First-principles data

HSE06 predicts that the Ga-Ti pair (Ga_Zr–Ti_Zr) in monoclinic ZrO2 (charge 0, spin 1/2, about C1 symmetry, nucleus: Ga with 4 O at 1.90 to 1.99 Å, part of the defect, 2.61 Å from the atom with the most spin) (remark: a lower, rearranged state exists) has a quadrupole coupling eQVzz/h of ⁶⁹Ga of 25.9 MHz, a field-gradient asymmetry η of 0.36, a net spin on the atom (in its Voronoi cell) of -0.004 electrons, a net s spin on the atom (in its PAW sphere) of -0.003 electrons, a net p spin on the atom (in its PAW sphere) of -0.004 electrons and a net d spin on the atom (in its PAW sphere) of 0.001 electrons. r²SCAN predicts that a vacant Ge site at the Shockley partial with a 90° angle between line and Burgers vector in Ge (Fd-3m) (Burgers vector 1/6⟨112⟩, line along ⟨110⟩, glide plane (111), core structure: glide set, with the single-period reconstruction, one defect per 16.1 Å of line) (remark: this method missed its lab check in Si; may include the metastable core's own relaxation) has a binding energy to the dislocation (positive if they attract, Fermi level 0.02 eV above the valence band) of 1.95 eV and a binding energy to the dislocation (positive if they attract, Fermi level 0.25 eV above the valence band) of 1.85 eV. DD-PBE0 on HSE06 geometries predicts that N on O's site next to S on O's site in α-quartz SiO2 (P3221) (charge 0, spin 1/2, about C1 symmetry) has a net spin on all the N atoms of 0.81 electrons, a net spin on all the O atoms of 0.06 electrons, a net spin on all the S atoms of 0.12 electrons and a net spin on all the Si atoms of 0.01 electrons. PBEsol on HSE06 geometries gives the F-Ti pair (F_O–Ti_Hf) in HfZrO4 (Pc) (polar orthorhombic phase, Hf and Zr in alternate (001) planes, charge 0, spin 1/2, on the O site with 2 Hf and 1 Zr at a mean 2.11 Å, about C1 symmetry, nucleus: Zr with 7 O at 2.04 to 2.25 Å, 3.35 Å from the atom with the most spin) (remark: not checked against measurements) a quadrupole coupling eQVzz/h of ⁹¹Zr of 16.0 MHz. r²SCAN predicts that an O atom (bonded to 3 In; 2.67 Å from the defect) at interstitial H (charge -1; as H on metal; nearest metals Zn at 1.7 Å, In at 2.1 Å, In at 2.2 Å, In at 3.0 Å and In at 3.0 Å) in amorphous indium zinc oxide with an atomic In:Zn ratio of 2:1 (remark: not checked against measurements; a learned potential made the glass; usually not the lowest form at this charge; without the cell's charged background, about 0.2 eV higher per unit of positive charge; with the core hole its sign may differ) has an initial-state O 1s binding-energy shift (relative to its element's mean in the defect-free film) of -0.31 eV and an initial-state O 1s binding-energy shift (relative to the same atom without the defect) of -0.14 eV. r²SCAN gives an O atom (bonded to 4 Zn; 3.15 Å from the defect) at an O vacancy (charge 0; the missing O was bonded to 1 Ga and 2 Zn; nearest metals Ga at 1.5 Å, Zn at 1.5 Å, Zn at 2.2 Å, Zn at 3.2 Å and Zn at 3.6 Å) in amorphous gallium zinc oxide with an atomic Ga:Zn ratio of 1:5 (remark: not checked against measurements; a learned potential made the glass; with the core hole its sign may differ) an initial-state O 1s binding-energy shift (relative to its element's mean in the defect-free film) of -0.22 eV and an initial-state O 1s binding-energy shift (relative to the same atom without the defect) of 0.02 eV. DD-RSH-CAM gives Pd on the Si site (Pd_Si) in zircon-type HfSiO4 (remark: the carriers may be the host's own; a charge may not be stable) a highest stable charge of 2 e. r²SCAN predicts that an O atom (bonded to 1 In and 2 Zn; 3.64 Å from the defect) at an O vacancy with one H 3.6 Å away (charge -1; as H on metal; the missing O was bonded to 2 In and 2 Zn; the metals nearest to the vacant site are In at 1.8 Å, In at 2.1 Å, Zn at 2.3 Å, Zn at 2.4 Å and In at 3.5 Å) in amorphous multicomponent oxide with In, Ga and Zn cations in a mole ratio of 1:1:4 (remark: not checked against measurements; a learned potential made the glass; it may ionize in a larger cell; metals trap two of the electrons, and in HSE06 such forms are almost never as stable as charge +1; without the cell's charged background, about 0.2 eV higher per unit of positive charge; with the core hole its sign may differ) has an initial-state O 1s binding-energy shift (relative to its element's mean in the defect-free film) of -0.91 eV and an initial-state O 1s binding-energy shift (relative to the same atom without the defect) of -0.29 eV. HSE06 gives Hg on the Ga site (Hg_Ga) in wurtzite GaN (charge 0, spin 1/2, about Cs symmetry, nucleus: N with 3 Ga at 1.90 to 1.92 Å and 1 Hg at 2.18 Å, 3.59 Å from the atom with the most spin, mean of 2 alike) a principal ¹⁴N hyperfine value (smallest in size) of -1.48 MHz, a principal ¹⁴N hyperfine value (middle in size) of -1.65 MHz, a principal ¹⁴N hyperfine value (largest in size) of 7.47 MHz and a core-polarization part of the isotropic ¹⁴N hyperfine coupling of -2.89 MHz. r2SCAN+rVV10 on rescaled r2SCAN geometries predicts that He at an interstitial site (He_i) in Mo3Si (Pm-3n) (minimum-energy configuration, He dissolved from the elemental gas) (remark: not checked against measurements) has a solution energy (without zero-point energy) of 5.62 eV and a solution energy (with zero-point energy from r2SCAN) of 5.72 eV. r²SCAN predicts that a freestanding 2.95 nm thick membrane with (001) surface orientation, made of NbAs (I41md) (asymmetric slab of 20 atomic layers, Nb-terminated top surface) (remark: not checked against measurements; magnetic here, unlike the bulk, perhaps spuriously) has an excess energy over the bulk crystal (0 K) of 0.148 eV/atom and an excess energy per nominal surface area (0 K) of 1.97 J/m². HSE06 on r2SCAN geometries predicts that an In atom (bonded to 6 O; 3.81 Å from the defect) at an O vacancy holding two H (charge 0; as two H on metals; the missing O was bonded to 2 In and 2 Zn; nearest metals In at 2.1 Å, Zn at 2.2 Å, Zn at 2.4 Å, In at 2.8 Å and Zn at 3.0 Å) in amorphous In-Zn oxide (In:Zn = 1:2) (remark: such values missed their lab check, which had only other elements; a learned potential made the glass; includes a lasting rearrangement of the glass) has a quadrupole coupling C_Q of ¹¹⁵In of -195 MHz.